According to DFT (r2SCAN), wurtzite ZnO containing 66.7 at.% magnesium relative to total cations ((0001) film, -3% biaxial strain, one Mg32Zn16O48 SQS, lowest-barrier unconstrained switching path found, 48 f.u.) (remark: not checked against measurements) has a ΔEsw (switching barrier) of 66.9 meV per formula unit. At the DFT (r2SCAN) level, wurtzite GaN with In on 25% of the cation sites (stress-free, one quasi-random Ga36In12N48 cell, uniform polarization reversal through the layered hexagonal structure) (remark: not checked against measurements) shows a ΔEsw (switching barrier) of 444.8 meV per formula unit, an energy difference between the reversed and initial states at fixed dopant positions of 0.7 meV per formula unit and a Ps along c (ΔP/2) of 125.5 μC/cm2. At the DFT (LDA) level, lanthanum- and aluminum-doped Pca2_1 HfO2 with the two dopants on 3.12% and 3.12% of the cation sites respectively and 1.56% of the O sites vacant for charge compensation (no applied stress, one quasirandom Hf30LaAlO63 supercell, single-domain homogeneous reversal, Pbcm-mediated, O crossing from one side of the cation planes to the other) (remark: not checked against measurements) shows a ΔEsw (switching barrier) of 149.7 meV per formula unit, an energy difference between the reversed and initial states at fixed dopant positions of 2.7 meV per formula unit and a Ps along c (ΔP/2) of 67.7 μC/cm2. According to HSE06 on r2SCAN+rVV10 geometries, wurtzite GaN containing 33.3 at.% scandium relative to total cations ((0001) film, -1% biaxial strain, one Ga32Sc16N48 SQS, lowest-barrier unconstrained switching path found, 48 f.u.) (remark: not checked against measurements) has a ΔEsw (switching barrier) of 82.2 meV per formula unit. At the HSE06 on r2SCAN+rVV10 geometries level, wurtzite Al0.67Sc0.33N containing 8.33 at.% lanthanum relative to total cations ((0001) epitaxial film, biaxial strain of -2%, alloy modelled by one Al28Sc16La4N48 SQS, spatially uniform P reversal passing through hexagonal BN-like layers) (remark: not checked against measurements) shows a ΔEsw (switching barrier) of 432.7 meV per formula unit. According to DFT (LDA), Mn-substituted polar orthorhombic Hf0.5Zr0.5O2 with Mn on 6.25% of cation sites and 3.12% of the O sites vacant to compensate it (no applied stress, one quasirandom Hf15Zr15Mn2O62 supercell, single-domain homogeneous reversal, Pbcm-mediated, O crossing from one side of the cation planes to the other) (remark: not checked against measurements) has a ΔEsw (switching barrier) of 134.7 meV per formula unit, an energy difference between the reversed and initial states at fixed dopant positions of 1.2 meV per formula unit and a Ps along c (ΔP/2) of 64.7 μC/cm2. At the r2SCAN+rVV10 level, wurtzite Al0.67Sc0.33N containing 8.33 at.% boron relative to total cations (unstressed, one Al28Sc16B4N48 SQS, uniform polarity inversion across the flat-layer hexagonal state) (remark: not checked against measurements) shows a ΔEsw (switching barrier) of 123.0 meV per formula unit and an energy difference between the reversed and initial states at fixed dopant positions of 22.8 meV per formula unit. At the DFT (r2SCAN) level, wurtzite AlN containing 16.7 at.% indium relative to total cations ((0001) epitaxial film, biaxial strain of 0%, alloy modelled by one Al40In8N48 SQS, spatially uniform P reversal passing through hexagonal BN-like layers) (remark: not checked against measurements) shows a ΔEsw (switching barrier) of 509.8 meV per formula unit, an energy difference between the reversed and initial states at fixed dopant positions of 0.3 meV per formula unit and a Ps along c (ΔP/2) of 130.1 μC/cm2. According to DFT (r2SCAN), La-substituted polar orthorhombic Hf0.5Zr0.5O2 with La on 6.25% of cation sites and 1.56% of the O sites vacant to compensate it (Hf15Zr15La2O63 SQS (one configuration), (001) film strained biaxially by -3%, collective polarization reversal with role reversal of polar and spacer layers) (remark: not checked against measurements) has a ΔEsw (switching barrier) of 69.0 meV per formula unit, an energy difference between the reversed and initial states at fixed dopant positions of 46.5 meV per formula unit and a Ps along c (ΔP/2) of 57.4 μC/cm2. According to HSE06 on r2SCAN+rVV10 geometries, wz-GaN:Mg,Zr with 8.33% Mg and 8.33% Zr as percentages of all cation sites (unstressed, one Ga40Mg4Zr4N48 SQS, uniform polarity inversion across the flat-layer hexagonal state) (remark: not checked against measurements) has a ΔEsw (switching barrier) of 340.9 meV per formula unit. At the r2SCAN+rVV10 level, polar orthorhombic (Pca21) HfO2 with Sc on 3.12% of the cation sites and Ta on 3.12% of the cation sites (stress-free, one quasi-random Hf30ScTaO64 cell, uniform polarization reversal with oxygen crossing the cation planes, through Pbcm) (remark: not checked against measurements) shows a ΔEsw (switching barrier) of 166.3 meV per formula unit, an energy difference between the reversed and initial states at fixed dopant positions of -0.1 meV per formula unit and a Ps along c (ΔP/2) of 68.2 μC/cm2. At the DFT (r2SCAN) level, polar orthorhombic (Pca21) HfO2 with Sr on 3.12% of the cation sites and compensating vacancies on 1.56% of the O sites ((001) film at +1% biaxial strain, one quasi-random Hf31SrO63 cell, uniform polarization reversal with the polar and spacer layers swapping roles) (remark: not checked against measurements) shows a ΔEsw (switching barrier) of 25.9 meV per formula unit, an energy difference between the reversed and initial states at fixed dopant positions of 15.8 meV per formula unit and a Ps along c (ΔP/2) of 43.9 μC/cm2. At the HSE06 on r2SCAN+rVV10 geometries level, polar orthorhombic (Pca21) Hf0.5Zr0.5O2 with Gd on 3.12% of the cation sites and Ta on 3.12% of the cation sites (stress-free, one quasi-random Hf15Zr15GdTaO64 cell, uniform polarization reversal through the tetragonal structure) (remark: not checked against measurements) shows a ΔEsw (switching barrier) of 54.5 meV per formula unit. At the HSE06 on r2SCAN+rVV10 geometries level, polar orthorhombic (space group No. 29, Pca2_1) Hf0.5Zr0.5O2 containing W on 12.5% of cation sites and compensating cation-site vacancies on 6.25% of cation sites (0 GPa, one Zr14Hf12W4O64 quasirandom supercell, spatially uniform +P to −P switching, tetragonal pathway) (remark: not checked against measurements; the polar phase is strongly distorted; the tetragonal structure is distorted) shows a ΔEsw (switching barrier) of 85.0 meV per formula unit. According to HSE06 on r2SCAN+rVV10 geometries, lanthanum- and cerium-doped Pca2_1 ZrO2 with the two dopants on 6.25% and 3.12% of the cation sites respectively and 1.56% of the O sites vacant for charge compensation (stress-free, single Zr29La2CeO63 special quasirandom structure, lowest-barrier path found without constraints for polarization reversal in 32 formula units) (remark: not checked against measurements; the saddle is unconfirmed) has a ΔEsw (switching barrier) of 25.6 meV per formula unit. According to DFT (r2SCAN), Fe-substituted polar orthorhombic ZrO2 with Fe on 6.25% of cation sites and 1.56% of the O sites vacant to compensate it (no applied stress, one quasirandom Zr30Fe2O63 supercell, single-domain homogeneous reversal, Pbcm-mediated, O crossing from one side of the cation planes to the other) (remark: not checked against measurements) has a ΔEsw (switching barrier) of 128.3 meV per formula unit, an energy difference between the reversed and initial states at fixed dopant positions of 5.5 meV per formula unit and a Ps along c (ΔP/2) of 69.2 μC/cm2.